Calculations on the reaction MoO2Br2* + SiH3* → MoO2Br* + SiH3Br* on Si-terminated tetragonal MoSi2(112) with harmonic transition-state theory on RPBE//rev-vdW-DF2 (remark: the surface itself rearranges) yield a log10(k_rev/s⁻¹) at 300 °C, per site at unit coverages of 1.4.
Calculations on gaseous ZrMeCl3 (name: trichloro(methyl)zirconium) with r2SCAN-D4//ωB97X-D3(BJ) (remark: not checked against measurements) yield an ionisation energy (vertical) of 10.25 eV, an adiabatic ionization energy of 9.41 eV, an EA_vert of 0.53 eV, an EA_adiab of 1.14 eV and an E(neutral) − E(anion) at the anion's equilibrium geometry of 1.73 eV.
Calculations on SiF2 on Si-terminated tetragonal WSi2(112) with RPBE//rev-vdW-DF2 (remark: the same calculation in rev-vdW-DF2 missed its lab check) yield an Ead (negative = bound) of -1.39 eV and an E_form (ref. HF(g), SiH4(g), H2(g)) of -2.28 eV.
With r2SCAN+rVV10, we obtain for the band of the Hf-O stretch of OH bonded to Hf (one mode per cell) at the reacting site after the step O-H* + HfI4 → O-HfI3* + HI on hydroxylated m-HfO2(-111) with 2.3 terminal and 2.3 bridging OH groups per nm² (slab model with a cell area of 1.3 nm²) (remark: the product may have lower forms) a ⟨d⟩ of the stretching bonds of 1.977 angstrom and a Cartesian interatomic force constant along the bond of 16.4 eV/Å².
Calculations on an O atom (bonded to 2 In and 2 Zn; 2.89 Å from the defect) at an O vacancy holding one H (charge -1; as H on metal; the missing O was bonded to 2 In and 2 Zn; nearest metals Zn at 1.8 Å, In at 2.0 Å, In at 2.3 Å, Zn at 2.4 Å and Zn at 3.3 Å) in amorphous In-Zn-O with In:Zn = 1:3 with r²SCAN (remark: such values missed their lab check; a learned potential made the glass; it may ionize in a larger cell; metals trap two of the electrons, and in HSE06 such forms are almost never as stable as charge +1) yield an oxygen-17 quadrupolar coupling C_Q of 2.28 MHz and a quadrupole asymmetry parameter η of 0.80.
Calculations on the gas-phase reaction Nb(OH)⁻ → Nb⁻ + OH with ωB97M-V//ωB97X-D3(BJ) (remark: not checked against measurements; an atom's spin-orbit lowering may be too small) yield an energy of dissociation at 0 K of 4.74 eV.
Calculations on a shorted capacitor of polar (Pca21) Hf0.5Zr0.5O2 (111) between Ru(0001) electrodes (6 cation planes thick, ordered alloy, hcp Ru strained to fit the film, abrupt single-domain model, polarization counted from cubic fluorite, with La in place of all the outermost cations and 1/2 O removed for each outermost cation at its top interface, polarized away from the top interface) with LDA on r2SCAN+rVV10 geometries (remark: the same calculation in HSE06 missed its lab check) yield a Φn (P pointing away from the interface) of 2.11 eV, an electron injection barrier at the electrode to which the polarization points of 1.63 eV, a hole SBH at the interface on the tail side of the polarization vector of 1.83 eV and a φBp at the interface where P points from the film into the electrode of 2.30 eV.
With r²SCAN, we obtain for B segregant at the N-terminated Rh(111)/TiN(111) coincidence interface (areal solute density 1/1.00 nm⁻², commensurate 16:13 surface cells, θ = 13.9°, ε(TiN) = -0.4%, -0.4%) (remark: not checked against measurements; an idealized interface, with no sites tried inside the TiN; the host has moments that may be an artifact) an E_seg,FS (interstitial site in bulk Rh, solute on the Rh fracture surface, negative if favourable) of -0.33 eV.
With rev-vdW-DF2, we obtain for Rh(211) with adsorbed Al(CH3)F (remark: some starts fell apart, so it may be short-lived) a q_Bader(ads) of 0.93 e, a work-function difference between the surface with and without the adsorbate, one adsorbate per 1.07 nm² of 0.20 eV and a highest harmonic vibrational frequency of the adsorbate of 3002 cm^-1.
With r²SCAN, we obtain for substitutional F on the O site in amorphous In-Zn-O (In:Zn = 1:1) (charge -1, as a fluoride ion, with two electrons trapped near it, with F bonded to Zn at 1.97 Å, Zn at 2.07 Å, In at 2.44 Å) (remark: a learned potential made the glass; in a larger cell the conduction band may take its electrons; the ion has left its site, so it's more like an interstitial near a neutral vacancy) a maximum harmonic wavenumber ν̃_max of the defect atoms, host held fixed of 352 cm^-1 and a net charge on that F (Bader partitioning) of -0.81 e.
Calculations on the reaction SiH3* + H* → SiH2* + H2(g) (elimination from an adsorbed fragment; the group's H leaves with the other site's H) at two neighbouring atoms of a step's edge (Si-SiH3 and Si-H) on 4H-SiC(000-1) with bilayer-height steps and H termination away from the reaction site (2.62 nm² simulation cell) with transition-state theory on RPBE//r2SCAN+rVV10 (remark: not checked against measurements) yield a log10 of the rate constant in s⁻¹ at 1100 °C of 3.6, a log10 of the rate constant in s⁻¹ at 1350 °C of 5.2 and a log10 of the rate constant in s⁻¹ at 1600 °C of 6.5.
Calculations on Cl⁻ formation from gaseous SnH2Cl2 by electron-induced ion-pair dissociation, leaving SnH2Cl⁺ with PBE0-D3(BJ)//ωB97X-D3(BJ) (remark: not checked against measurements) yield a 0 K thermochemical threshold energy of 8.18 eV.
With PBE0-D4//rev-vdW-DF2, we obtain for the sublimation 1/2 Ga2(C2H7N2)2H4(s) → GaC2H9N2(g) (C2H7N2 has SMILES CN(C)[NH-]) (molecular crystal, space group Cc, 2 formula units per primitive cell) (remark: the same calculation in rev-vdW-DF2 missed its lab check on differences between like compounds) a static sublimation energy without vibrational contributions of 149.3 kJ/mol and a subl. enthalpy (298 K) of 141.9 kJ/mol.
Calculations on the (100) surface plane of Mo3Al (space group Pm-3n, no. 223) (outer planes as cut: AlMo2/Mo/AlMo2/Mo at depths of 0.0/1.2/2.5/3.7 Å) with RPBE//rev-vdW-DF2 (remark: not checked against measurements) yield a specific surface energy (at mid-range chemical potentials) of 2.44 J/m^2.
With GGA-PBEsol, we obtain for Pd3Pb2As (space group Cmc21, no. 36) (structure relaxed with r2SCAN, axes chosen so that a > b > c) a vF (Fermi-surface average) of 5.87 ×10⁵ m/s.
Calculations on the reaction Si-O + H2O → Si-OH + H-O of one molecule with one Si-O bond in densified non-crystalline SiO2 (one typical bond, r = 1.63 Å, θ(Si–O–Si) = 131°, nearest neighbors of attacked Si: 4 O, of leaving O: 2 Si) with rev-vdW-DF2 on r2SCAN+rVV10 geometries (remark: barely checked against measurements; the glass is a bond-switching model; other bonds change too; probably about 0.2 eV too low, to judge by coupled cluster on molecules; includes the molecule's move from another atom, where it may react more easily; the attacked bond doesn't fully break) yield a barrier height from the molecule's lowest-energy configuration adjacent to the bond of 1.69 eV.
With r²SCAN, we obtain for the point defect F(i) in molybdenum (Mo) (space group Im-3m, no. 229) (F2 partial pressure of 1 bar, provided no compound precipitates) (remark: not checked against measurements) a log10 of the fluorine solubility (atoms per host atom) at 100 °C of -23.7, a log10 of the fluorine solubility (atoms per host atom) at 400 °C of -14.9 and a log10 of the fluorine solubility (atoms per host atom) at 800 °C of -10.7.
Calculations on the reaction O-H* + Ru(C6H6)(chd) → O-Ru(chd)(C6H6·H)* (Ru(C6H6)(chd) = (benzene)(1,3-cyclohexadiene)ruthenium) on amorphous Al2O3 with 7.2 OH per nm² (1.11 nm² cell) with ωB97M-V//r2SCAN+rVV10 (remark: not checked against measurements; one patch of a glass that a learned potential made; the slab has a lower form) yield a ΔE_rxn (separated reactants → adsorbed products, surface annealed) of -0.07 eV.
Calculations on a W adatom on bare TaC(100) (non-reacted adsorption configuration) with r2SCAN+rVV10 (remark: this method missed its lab check) yield an energy gain on adsorption of an isolated atom, E(slab) + E(free atom) − E(adatom/slab) of 4.29 eV.
Calculations on the gas-phase dissociative ionization e⁻ + AlMe(NH2)2 → AlMe(NH2) + NH2⁺ + 2 e⁻ with CCSD(T)//ωB97X-D3(BJ) (remark: not checked against measurements) yield a 0 K thermochemical threshold energy of 15.76 eV.
With ωB97X-D3(BJ), we obtain for gaseous GaCl2(StBu)⁻ (doublet, anion of: (tert-butanethiolato)dichlorogallium) a shortest central atom–ligand distance d(Ga–Cl) of 2.256 angstrom, a maximum Ga–Cl distance (central atom to ligand) of 2.282 angstrom, an internuclear separation R(Ga–S) of 2.295 angstrom, a ∠Cl–Ga–Cl of 108 °, a smallest Cl–Ga–S bond angle of 103 ° and a maximum bond angle θ(Cl-Ga-S) of 111 °.
Calculations on the reaction MoCl5 → MoCl4* + Cl* on hydroxylated m-ZrO2(-111) slab carrying 4.5 bridging OH per nm² (1.33 nm² supercell, gas pressure 10 Pa) with transition-state theory on r2SCAN+rVV10 (remark: this method missed its lab check on sticking probabilities; an unconfirmed saddle; includes a rearrangement of the surface; other bonds change too; the saddle may be that of another motion; with estimated vibrations) yield a kB T² d ln k/dT for the reaction from the adsorbed state at 250 °C of 0.41 eV, a log10 of the frequency factor for reaction of the adsorbed molecule in s⁻¹ at 250 °C of 12.9, a base-10 logarithm of the unimolecular rate constant from the adsorbed state in s⁻¹ at 250 °C of 8.9 and a log10(r_fwd / s⁻¹) per site at 250 °C, reverse reaction neglected of 4.1.
Calculations on an In atom (bonded to 5 O; to 6 O without the defect; 2.55 Å from the defect) at an O vacancy (charge +2; the missing O was bonded to 2 In and 1 Ga; nearest metals In at 2.6 Å, In at 2.6 Å, Zn at 2.8 Å, In at 2.9 Å and Ga at 3.1 Å) in amorphous InGaZnO4 generated with a cooling rate of 270 K/ps with LAK on r2SCAN geometries (remark: such values missed their lab check, which had only other elements; a learned potential made the glass) yield a ¹¹⁵In NMR quadrupolar coupling parameter C_Q of 271 MHz.
With transition-state theory on ωB97M-V//PBE0-D3(BJ), we obtain for the gas-phase reaction BiH2(iBu) → BiH + isobutane (remark: not checked against measurements; the products need a change of spin) a log10 of the first-order rate coefficient at the high-pressure limit, in s⁻¹, at 200 °C of -3.2, a log10 of the first-order rate coefficient at the high-pressure limit, in s⁻¹, at 300 °C of -0.3 and a log10 of the first-order rate coefficient at the high-pressure limit, in s⁻¹, at 400 °C of 1.8.